* tetragonal Au2Ti (I4/mmm, tetragonal): DFT-r2SCAN average Bader volume of Ti 10.1 Å³, average Bader volume of Au 20.3 Å³
* KGaSn2F8 (P-1): DFT-r2SCAN E_form -2.7 eV/atom
* orthorhombic Ba2MgSb2 (Cmc21, orthorhombic): r2SCAN+rVV10 me* 0.38 m₀
* tetragonal Mg8Ni (I4/mmm, tetragonal): DFT-r2SCAN CIE 1976 lightness 92, colour parameter a* 0.00, b* value -1, C* 1